DFT results

We ran BEEF-vdW on Cs2AgCl7 (I4/mmm) (+1.6% [001] uniaxial strain) and found that its calculated band-gap energy is 0.86 eV.